With DFT (PBEsol), we obtain for BaCr3O4 (space group Cmmm, #65) (using the BaMn3O4 cell parameters) a density of states within about 0.2 eV of the Fermi level of 0.741 states/eV per atom, a spin polarisation near the Fermi level of 61.54 % and a largest spin moment on one atom of 3.120 μB.

Calculations on SrCaAu2Ga2 (space group P-3m1, #164) ([0001] axis strained uniaxially by -3%) with r2SCAN meta-GGA (remark: doubtful: the k-mesh, or the interpolation on it, may be too coarse) yield a density of states within about 0.2 eV of the Fermi level of 0.516 states/eV per atom.

Calculations on Fe6Co (space group R-3m) (at 1.5 GPa) with HSE06 hybrid DFT yield a density of states within about 0.2 eV of the Fermi level of 0.434 states/eV per atom, a spin polarisation near the Fermi level of -57.66 % and a largest spin moment on one atom of 3.005 μB.

Calculations on Mn2Ni3 (space group R-3m, #166) (biaxially strained by -1.2% in the (10-10) plane) with DFT (PBEsol) (remark: doubtful) yield a density of states within about 0.2 eV of the Fermi level of 1.562 states/eV per atom and a largest spin moment on one atom of 0.454 μB.

Calculations on SrPd5 (space group F-43m, #216) with DFT (PBEsol) yield a density of states within about 0.2 eV of the Fermi level of 0.794 states/eV per atom, a shear modulus (Hill average) of 41.67 GPa, a Young's modulus (Hill average) of 112.8 GPa, an elastic constant C11 of 173.4 GPa, an elastic constant C12 of 106.1 GPa and an elastic constant C44 of 48.07 GPa.

With r2SCAN+D3(BJ), we obtain for CaMgCu2Sb2 (space group P-3m1) a density of states within about 0.2 eV of the Fermi level of 0.057 states/eV per atom.

Calculations on SbAl3N2P2 (space group P3m1, #156) with WC yield a density of states within about 0.2 eV of the Fermi level of 0.186 states/eV per atom.

Calculations on Ti2Ru7 (space group Fmmm, #69) ([001] axis strained uniaxially by +1%) with optB88-vdW yield a density of states within about 0.2 eV of the Fermi level of 1.280 states/eV per atom.

Calculations on Y4Co4InGa (space group C2, #5) (non-spin-polarized) with rMS-RPBEl yield a density of states within about 0.2 eV of the Fermi level of 0.879 states/eV per atom.

Calculations on TiNbSb (space group I4/mmm, #139) with WC yield a density of states within about 0.2 eV of the Fermi level of 0.731 states/eV per atom.

With BEEF-vdW, we obtain for Fe3CoPtNi5 (space group Pm) a density of states within about 0.2 eV of the Fermi level of 0.810 states/eV per atom, a spin polarisation near the Fermi level of -59.46 % and a largest spin moment on one atom of 2.740 μB.

Calculations on NiAs-type NbS with DFT (PBEsol) yield a density of states within about 0.2 eV of the Fermi level of 0.661 states/eV per atom and a mean Fermi velocity of 5.220 10⁵ m/s.

Calculations on Pd2AuNiSn4 (space group P-3m1, #164) with DFT (PBEsol) yield a density of states within about 0.2 eV of the Fermi level of 0.450 states/eV per atom, a shear modulus (Hill average) of 29.39 GPa, a Young's modulus (Hill average) of 81.29 GPa, an elastic constant C11 of 137.1 GPa, an elastic constant C12 of 103.5 GPa and an elastic constant C13 of 104.7 GPa.

With HSE06 hybrid DFT, we obtain for IrGe (space group P63/mmc) a density of states within about 0.2 eV of the Fermi level of 0.290 states/eV per atom, a mean Fermi velocity of 9.850 10⁵ m/s, a shear modulus (Hill average) of 76.49 GPa, a Young's modulus (Hill average) of 205.0 GPa, an energy relative to the Pnma structure of 81.41 meV/atom and a Poisson's ratio (Hill average) of 0.340.

With vdW-DF, we obtain for PbGeS3 (space group P-31m, #162) (remark: doubtful) a density of states within about 0.2 eV of the Fermi level of 0.536 states/eV per atom.

With r2SCAN meta-GGA, we obtain for Fe3Co2Ga3 (space group R3m, #160) (under 3 GPa) a density of states within about 0.2 eV of the Fermi level of 0.761 states/eV per atom, a spin polarisation near the Fermi level of -53.52 % and a largest spin moment on one atom of 2.783 μB.

With HSE06 hybrid DFT, we obtain for La3B2C2N2 (space group C2/m, #12) (biaxially strained by +1% in the (100) plane) a density of states within about 0.2 eV of the Fermi level of 0.178 states/eV per atom.

With HSE06 hybrid DFT, we obtain for ZrPd5Ga (space group P4/mmm) (-2% uniaxial strain along [001]) a density of states within about 0.2 eV of the Fermi level of 0.146 states/eV per atom and a uniaxial stress, positive in tension of -3.138 GPa.

Calculations on Y2Cu2Cd (space group Immm, #71) with r2SCAN meta-GGA yield a density of states within about 0.2 eV of the Fermi level of 0.675 states/eV per atom.

With r2SCAN meta-GGA, we obtain for Zr2Co3Ni (space group R-3m, #166) (+1.5% biaxial strain parallel to (10-10), zero out-of-plane strain) a density of states within about 0.2 eV of the Fermi level of 1.279 states/eV per atom, an energy relative to the unstrained cell of 8.489 meV/atom and a mean in-plane stress, positive in tension of 6.363 GPa.

Calculations on Sc5Zn4Al (space group P4/mmm) with LDA+SOC yield a density of states within about 0.2 eV of the Fermi level of 0.872 states/eV per atom.

With DFT-LDA, we obtain for La4SnSbTe2 (space group P2/m) a density of states within about 0.2 eV of the Fermi level of 0.325 states/eV per atom.

With r2SCAN meta-GGA, we obtain for Al (under 5 GPa) a density of states within about 0.2 eV of the Fermi level of 0.340 states/eV per atom, a mean Fermi velocity of 15.26 10⁵ m/s and an enthalpy relative to the bcc structure of -122.1 meV/atom.

Calculations on BaLaTi2C5 (space group P4/mmm, #123) with DFT-LDA yield a density of states within about 0.2 eV of the Fermi level of 0.469 states/eV per atom.